Simulation summary

* Ra3PbO (space group P6_3/mmc, no. 194), temperature: 300, bands: hse06: Boltzmann transport at a constant relaxation time (r2SCAN's bands fitted to HSE06's, with spin-orbit coupling) Seebeck coefficient without doping at 300 K 4 μV/K